Formula  Theory  r(W···Cl) in the product (cleaved bond) [Å]  MBO of the broken W–Cl bond in the product  Product W-Ge bond length (bond formed by the reaction) [Å]  BO_Mayer(W–Ge) of the new bond in the product  Product Ge-Cl bond length (bond formed by the reaction) [Å]  BO_Mayer(Ge–Cl) of the new bond in the product
homogeneous gas reaction WO2Cl2 + GeH2 → WO2(GeH2Cl)Cl (bond insertion)  ωB97X-D3(BJ)  3.57  0.06  2.58  0.87  2.17  0.99